Relaxed structures from a DFT study of Be on Al's site next to C on N's site in AlN (P63mc)

They can include metastable forms, forms that only their symmetry keeps from distorting, and reference structures, such as a clean host or a free molecule. Many lattices were held, and may come from another functional. Learned potentials proposed many of the starting structures, and made any amorphous part.

A supercell with the defect (79 Al, 1 Be, 1 C and 79 N atoms), relaxed in r2SCAN:
160
Lattice="-12.4285 0 0 6.2142 -5.3817 9.9579 -1.5536 13.4542 0" pbc="T T T"
Al -6.216 1.793 0.003
Al -3.105 1.793 0.003
Al -10.875 4.48 0.001
Al -4.66 4.486 0
Al -1.549 4.479 -0.001
Al -12.427 7.177 0.003
Al -6.215 7.177 -0.001
Al -7.772 9.87 0
Al -4.656 9.87 0
N -7.73 -0.9 1.895
N -4.66 -0.896 1.897
N -1.59 -0.9 1.895
N -9.304 1.831 1.896
N -6.214 1.793 1.902
N -3.107 1.794 1.902
N -0.017 1.831 1.896
N -10.875 4.492 1.902
N -7.759 4.492 1.898
N -4.662 4.481 1.899
N -1.561 4.495 1.899
N -9.315 7.165 1.899
N -6.212 7.174 1.899
N -3.115 7.166 1.898
N -0.001 7.177 1.902
N -10.852 9.832 1.896
N -1.576 9.833 1.896
N -7.763 9.862 1.901
N -4.665 9.863 1.901
C -10.874 -0.896 2.176
Al -7.772 0.895 2.486
Al -4.66 0.897 2.488
Al -1.55 0.896 2.486
Al -10.875 1.008 2.492
Al -9.311 3.61 2.487
Al -6.214 3.585 2.489
Al -3.108 3.588 2.489
Al -0.01 3.611 2.488
Al -10.875 6.283 2.49
Al -7.762 6.278 2.489
Al -4.663 6.272 2.489
Al -1.557 6.284 2.489
Al -9.308 8.95 2.488
Al -6.213 8.965 2.49
Al -3.121 8.95 2.488
Al 0 8.974 2.486
Al -10.781 11.605 2.489
Al -1.647 11.606 2.491
Al -7.75 11.657 2.487
Al -4.678 11.658 2.487
N -9.313 -1.799 4.402
N -6.211 -1.796 4.39
N -3.11 -1.795 4.39
N -0.009 -1.799 4.404
N -7.767 0.897 4.389
N -4.66 0.896 4.39
N -1.554 0.898 4.389
N 1.554 0.91 4.405
N -9.319 3.594 4.39
N -6.214 3.589 4.391
N -3.107 3.59 4.39
N -0.001 3.594 4.39
N -7.765 6.28 4.39
N -4.662 6.278 4.39
N -1.555 6.282 4.39
N 1.555 6.281 4.391
N -9.318 8.966 4.391
N -6.214 8.968 4.391
N -3.111 8.966 4.391
N 0 8.969 4.389
Al -7.757 -0.891 4.984
Al -4.661 -0.897 4.982
Al -1.565 -0.891 4.985
Al 1.553 -0.896 4.978
Al -9.309 1.802 4.984
Al -6.212 1.795 4.978
Al -3.109 1.796 4.978
Al -0.011 1.802 4.984
Al -7.765 4.488 4.982
Al -4.661 4.485 4.98
Al -1.556 4.488 4.981
Al 1.554 4.487 4.98
Al -9.319 7.173 4.982
Al -6.213 7.175 4.98
Al -3.11 7.173 4.982
Al 0 7.174 4.98
Al -7.766 9.865 4.981
Al -4.662 9.865 4.981
Al -1.554 9.854 4.984
Al 1.554 9.854 4.984
N -6.212 -3.59 6.882
N -3.109 -3.59 6.882
N -0.001 -3.59 6.881
N 3.108 -3.59 6.88
N -7.766 -0.898 6.881
N -4.661 -0.898 6.88
N -1.556 -0.897 6.882
N 1.554 -0.897 6.876
N -6.214 1.794 6.878
N -3.108 1.795 6.879
N -0.002 1.795 6.881
N 3.11 1.796 6.882
N -7.766 4.487 6.881
N -4.661 4.486 6.881
N -1.554 4.485 6.879
N 1.554 4.485 6.879
N -9.319 7.174 6.882
N -6.214 7.175 6.879
N -3.11 7.174 6.882
N 0 7.175 6.88
Al -6.212 -1.797 7.474
Al -3.11 -1.797 7.474
Al -0.001 -1.795 7.47
Al 3.108 -1.795 7.47
Al -7.765 0.897 7.472
Al -4.661 0.897 7.47
Al -1.556 0.898 7.471
Al 1.554 0.898 7.468
Al -6.214 3.587 7.472
Al -3.108 3.59 7.472
Al 0 3.591 7.471
Al 3.108 3.592 7.473
Al -7.767 6.278 7.474
Al -4.661 6.278 7.474
Al -1.555 6.279 7.472
Al 1.555 6.278 7.472
Al -6.214 8.968 7.474
Al -3.108 8.968 7.474
Al 0 8.968 7.473
Al 3.109 8.968 7.474
N -4.66 -4.563 9.385
N -1.552 -4.483 9.37
N 1.554 -4.484 9.37
N 4.659 -4.484 9.369
N -6.208 -1.809 9.37
N -3.113 -1.809 9.37
N 0 -1.793 9.368
N 3.108 -1.794 9.368
N -4.661 0.895 9.369
N -1.556 0.898 9.369
N 1.556 0.901 9.367
N 4.663 0.895 9.37
N -6.214 3.586 9.369
N -3.117 3.6 9.369
N 0 3.591 9.369
N 3.117 3.601 9.37
N -7.701 6.318 9.384
N -4.727 6.318 9.384
N -1.565 6.282 9.369
N 1.566 6.282 9.369
Be -6.214 7.175 9.507
Al -6.2 -3.62 9.956
Al -3.121 -3.62 9.956
Al -1.558 -0.902 9.956
Al -3.111 1.8 9.957
Al 3.112 1.8 9.956
Al -4.681 4.512 9.955
Al 4.682 4.513 9.956
Al -3.14 7.179 9.955
Al 0 7.175 9.955
Al 3.14 7.179 9.955
